Computed values

We ran r2SCAN+rVV10 on the yttrium gold antimonide YAuSb [P3m1] and found that its Sb 5p orbital occupancy per atom is 3.8 and its occupied Sb 5p band center relative to the Fermi level is -3.46 eV.

When intermetallic V2RhPd [P4/mmm] is calculated with r²SCAN, the V 3d orbital occupancy per atom is 3.8, the occupied V 3d band center relative to the Fermi level is -1.73 eV, the Rh 4d orbital occupancy per atom is 8.3, the occupied Rh 4d band center relative to the Fermi level is -3.04 eV, the Pd 4d orbital occupancy per atom is 9.1 and the occupied Pd 4d band center relative to the Fermi level is -4.08 eV.

We ran r2SCAN+rVV10 on CuAu-ordered Ga2SbAs [P-4m2] and found that its Ga 4s orbital occupancy per atom is 1.1, its centroid of the occupied Ga 4s PDOS (E_VBM = 0) is -7.10 eV, its Ga 4p orbital occupancy per atom is 1.9, its Sb 5s orbital occupancy per atom is 1.4, its centroid of the occupied Sb 5s PDOS (E_VBM = 0) is -9.61 eV and its Sb 5p orbital occupancy per atom is 3.4.

We ran r²SCAN on intermetallic La2PtGa2 [C2/m] and found that its La 5d orbital occupancy per atom is 2.0, its occupied La 5d band center relative to the Fermi level is -2.12 eV, its La 4f orbital occupancy per atom is 0.2, its occupied La 4f band center relative to the Fermi level is -1.52 eV, its Pt 5d orbital occupancy per atom is 8.9 and its occupied Pt 5d band center relative to the Fermi level is -3.38 eV.

We ran r2SCAN+rVV10 on CsTaI6 [C2/c] and found that its Cs 5p orbital occupancy per atom is 6.0, its centroid of the occupied Cs 5p PDOS (E_VBM = 0) is -7.74 eV, its Ta 5d orbital occupancy per atom is 3.6, its I 5p orbital occupancy per atom is 5.3 and its centroid of the occupied I 5p PDOS (E_VBM = 0) is -1.81 eV.

We ran r²SCAN on La2ScIr4Sb3 [P-4m2] and found that its La 5d orbital occupancy per atom is 2.2, its occupied La 5d band center relative to the Fermi level is -2.70 eV, its La 4f orbital occupancy per atom is 0.2, its occupied La 4f band center relative to the Fermi level is -1.88 eV, its Sc 3d orbital occupancy per atom is 1.8 and its occupied Sc 3d band center relative to the Fermi level is -2.49 eV.

We ran r²SCAN on intermetallic Sr2Pt3Zn4Sn [P-4m2] and found that its Sn 5p orbital occupancy per atom is 3.5 and its occupied Sn 5p band center relative to the Fermi level is -3.06 eV.

We ran r²SCAN on intermetallic Cu3Al [R-3m] and found that its Cu 3d orbital occupancy per atom is 9.8, its occupied Cu 3d band center relative to the Fermi level is -3.33 eV, its Al 3p orbital occupancy per atom is 2.8 and its occupied Al 3p band center relative to the Fermi level is -4.26 eV.